Calculated properties

We ran r2SCAN + harmonic transition-state theory on an O vacancy near the interface of HfO$_{2}$/SiO$_{2}$ on the Si(110) substrate (2.0 Å into the amorphous SiO2 from interface 3, the second interface of SiO2 with HfO2, total charge +1, reaction: H in the O vacancy → the vacancy + H on a nearby anion) (remark: one path at one site in one model; the products have a lower arrangement; only H's modes are counted, with one too many at the saddle; no tunnelling; not checked against measurements) and found that its kinetic isotope effect on the reverse rate, hydrogen over deuterium (at 125 °C) is 2.3 and its kinetic isotope effect on the reverse rate, hydrogen over deuterium (at 400 °C) is 1.6.